DFT results

formula & symmetry & case & method & remark & computed band gap [eV] & measured \\
\hline
Ga$_{2}$BN$_{2}$P & Imm2 & +1% [001] uniaxial strain & HSE06 & - & 2.13 & - \\
LiBiS2 & R-3m & +1.5% biaxial strain in the (0001) plane & HSE06 & - & 1.95 & - \\
TeS$_{3}$ & R$\bar{3}$c & - & HSE12 & - & 0.00 & - \\
BaSn$_{2}$Te$_{3}$ & P$\bar{3}$m1 & - & DSH & - & 1.08 & - \\
Fe2PtPd & P4/mmm & - & r²SCAN+rVV10 & - & 0.00 & - \\
MgN$_{6}$ & Fddd & - & r²SCAN+D4+SOC & doubtful: it relaxed to a cell whose proportions differ from the given one's by over 8% & 4.66 & - \\
cotunnite HfO2 & Pnma & -2% uniaxial strain along [010] & PBEsol & - & 3.05 & unstrained HfO2 (phase not stated): band gap 5.55 eV \\
Sr$_{2}$K$_{2}$NiO$_{2}$Te$_{2}$ & I4/mmm & - & HSE06 & not the ground state & 1.54 & - \\